Calculated properties

Sn(NMe2)4 adsorbed on bare CoSi2(111), ending in a Si-Co-Si trilayer, coverage 0.91 per nm², intact; r²SCAN+rVV10 (remark: partly dissociated, with a bond stretched by over 18%; at best metastable, as a reacted form is lower in r2SCAN+rVV10); shortest bond from adsorbate Sn to surface Si: 2.88 Å; shortest bond from adsorbate Sn to surface Co: 2.60 Å; shortest bond from adsorbate N to surface Si: 1.86 Å; largest change in Sn-N bond length on adsorption: 0.429 Å; largest change in C-N bond length on adsorption: 0.034 Å; largest change in C-H bond length on adsorption: -0.012 Å